First-principles data

compound & case & method & remark & mean bond length in cation layer 1 (counted from the face with the higher vacuum level) [Å] & mean bond length in cation layer 2 (counted from the face with the higher vacuum level) [Å] & mean bond length in cation layer 3 (counted from the face with the higher vacuum level) [Å] & mean bond length in cation layer 4 (counted from the face with the higher vacuum level) [Å] & mean bond length in cation layer 5 (counted from the face with the higher vacuum level) [Å] \\
\hline
Pbcn Hf0.5Zr0.5O2 (111) slab in vacuum (5 cation layers) & indexed on a 4.9 × 5.7 × 5.2 Å cell, Hf and Zr in alternate planes, with 2 × (O replaced by NH) on each face per 48 Å² cell & r2SCAN+rVV10 & not checked against measurements; it may have no barrier to the lower form; sensitive to the arrangement of H; only metastable & 2.072 & 2.090 & 2.088 & 2.090 & 2.076 \\